1. Hg2MgCaAs2 in P1, #1: r2SCAN (remark: doubtful: the cell and its end members may not have kept one structure) energy of mixing ΔE_mix (reference states: CaHgAs and MgHgAs, both in space group C2/m) 87.36 meV/atom